Within r2SCAN+rVV10, the reaction Si2H6(g) → SiH3* + SiH3* (dissociative adsorption; SiH3 goes to the Ga atom and SiH3 to the As atom) at two bonded surface atoms (bare Ga and bare As) on (2×2) reconstruction of clean GaAs(111)A (1.66 nm² surface cell) is found to have a Si-Ga distance at the transition state (a bond that the reaction forms) of 2.71 Å, a Si-As distance at the transition state (a bond that the reaction forms) of 2.42 Å, a Si-Si distance at the transition state (a bond that the reaction breaks) of 2.84 Å and a lower bound on the transition state's imaginary frequency of 140 cm-1.